formula & space group & theory & net moment [μB per atom] \\
\hline
Al₂Cu₃Ti & #123 & r2SCAN & 0.1 \\